Calculated properties

SnF$_{2}$ (No. 136) / r²SCAN / density: 4.56 g/cm³ / cohesive energy: 3.88 eV/atom [observed: SnF2 (C2/c): cohesive energy 3.81 eV per atom (heats of formation); SnF2 (monoclinic, C2/c): density 4.8749 g/cm³ (single crystal, 293 K, buoyancy)]
Mg2Pd3CuBi3 (P3m1) / r2SCAN+rVV10 / magnetic moment: 0.00 μB/atom
Lu2Y2ThIn3 (Cmcm) / r²SCAN / density: 8.00 g/cm³ / energy above competing phases: 17 meV/atom / cohesive energy: 4.22 eV/atom / states at Fermi level: 0.81 per eV per atom
YH$_{2}$Se$_{2}$Br (No. 11) / rev-vdW-DF2 / volume: 21.2 Å³/atom
TaMoSe3Br (P3m1) / r2SCAN+D4 / electron effective mass: 0.77 m_e
Ba2ZnSb2 (Ibam) / r²SCAN / electronic permittivity: 10.15
ordered SiNI$_{0.5}$Cl$_{0.5}$ (No. 4) / r2SCAN+rVV10 / highest vibration at Γ, without the longitudinal shift: 979 cm⁻¹ / strongest Raman line between 120 and 400 cm⁻¹: 140 cm⁻¹ / scattering efficiency of the strongest Raman line between 120 and 400 cm⁻¹: 198.1 10⁻⁹ per cm and steradian / scattering efficiency of all the Raman lines between 120 and 400 cm⁻¹, longitudinal ones aside: 539.1 10⁻⁹ per cm and steradian / share of the strongest Raman line between 120 and 400 cm⁻¹ in the spectrum's area: 23 %
AlPS4 (P222) / HSE / theoretical least direct gap: 3.86 eV
Zn$_{5}$Li$_{4}$Si$_{3}$ (No. 38) / r2SCAN+rVV10 / volume: 14.0 Å³/atom
PtKO$_{3}$ (No. 221) / r²SCAN / magnetic moment: 0.34 μB/atom
Ag$_{2}$SeO$_{3}$ (No. 157) / HSE / theoretical least direct gap: 2.74 eV
W$_{3}$Sr$_{2}$Rb$_{2}$O$_{12}$ (No. 166) / r²SCAN / electronic permittivity: 4.00 / lowest optical vibration at Γ: -22 cm⁻¹ / highest vibration at Γ, with the longitudinal shift: 955 cm⁻¹
NiMgGe (No. 129) / GGA-PBEsol / resistivity at 300 K of a square wire 8 nm wide: 24.3 μΩ cm
InGe3Si6 (I-4m2) / GGA-PBEsol / volume: 21.9 Å³/atom
TlScGa2O6 (Cm) / r²SCAN / electronic permittivity by r2SCAN: 4.25
HfCaLi$_{2}$F$_{8}$ (No. 82) / r2SCAN, of the electrons alone / refractive index: 1.496 / birefringence: 0.022
GaNb$_{4}$ScB$_{2}$ (No. 140) / r²SCAN (remark: the magnetic order is undecided) / magnetic moment: 0.16 μB/atom
RbBrF (No. 139) / r2SCAN+rVV10 / change of the mean refractive index with pressure: 18.11 10⁻³ per GPa / largest stress-optic coefficient: 41.64 per TPa / largest acousto-optic figure of merit for longitudinal sound: 14.2 10⁻¹⁵ s³/kg / largest Brillouin figure n⁷p²/ρv: 427.5 10⁻⁹ m² s/kg
Li2MgSn (Fm-3m) / GGA-PBEsol / resistivity at 300 K of a square wire 8 nm wide: 34.7 μΩ cm
BaGeTeO$_{6}$ (No. 149) / r²SCAN (remark: without LO-TO splitting) / highest zone-center phonon: 712 cm-1
Ti$_{4}$Pb$_{3}$BaO$_{12}$ (No. 107), temperature: 300, bands: hse06, carriers: holes, doping: 19 / AMSET (r2SCAN's bands fitted to HSE06's, with spin-orbit coupling) / mobility of holes at 300 K by AMSET: 41 cm²/(V s) / mobility of holes at 300 K by AMSET along the second-best axis: 50 cm²/(V s) / share of polar phonons in the pure crystal's scattering of holes at 300 K: 66 % / rate at which polar phonons scatter holes in the pure crystal at 300 K: 44.4 per ps / mobility with 10¹⁹ holes per cm³ at 300 K by AMSET: 62 cm²/(V s) / conductivity with 10¹⁹ holes per cm³ at 300 K by AMSET: 100 S/cm
RhIrO4 (P21/c) / r²SCAN / density: 9.47 g/cm³ / cohesive energy: 4.96 eV/atom / states at Fermi level: 0.528 per eV per atom
ZrGe$_{2}$O$_{6}$ (No. 146) / r²SCAN / volume: 11.3 Å³/atom
LaBeSi (P-6m2) / r²SCAN / largest atomic moment: 0.21 μB / magnetisation: 0.14 T / size of the spin polarisation at Fermi level: 29 % / lead of parallel spins over the best other order: 66 meV per magnetic atom
Ni3CdBiS2 (R-3m), pair: Bi Cd / PET-OMATPES, in a cluster expansion on structures that the potential relaxed and DFT didn't / disordering temperature by a learned potential's cluster expansion: 597 K / temperature of full disorder by a learned potential's cluster expansion: 3954 K / share of antisites at 1000 K by a learned potential's cluster expansion: 31 % / ordering energy by a learned potential's cluster expansion: 10 meV per atom
CuCsTeO$_{3}$ (No. 11) / r²SCAN / density: 4.86 g/cm³ / energy above competing phases: 34 meV/atom / cohesive energy: 3.75 eV/atom
Ge$_{4}$Ir$_{6}$As$_{4}$S$_{9}$ (No. 36) / r²SCAN / theoretical band gap: 1.32 eV
LaAs2O4I (Amm2) / G0W0@r2SCAN (with r2SCAN's spin-orbit coupling added) / theoretical least direct gap by G0W0 with spin-orbit coupling: 3.71 eV / theoretical excess of the least direct gap over the band gap by G0W0 with spin-orbit coupling: 0.03 eV
β-As$_{2}$Te$_{3}$ (No. 166) / r2SCAN+rVV10 / formation energy: 0.01 eV/atom [observed: As2Te3 (C2/m): formation enthalpy -9 kcal/mol (298 K)]
Nb$_{2}$CAs MAX phase / r2SCAN+rVV10 / formation energy: -0.78 eV/atom
Li$_{7}$F (No. 166) / r2SCAN+rVV10, from the Fermi surface / mean plasma frequency: 5.43 eV
BeMoB$_{4}$ (No. 187) / r²SCAN / density: 4.95 g/cm³ / energy above competing phases: 101 meV/atom / cohesive energy: 5.88 eV/atom / states at Fermi level: 0.06 per eV per atom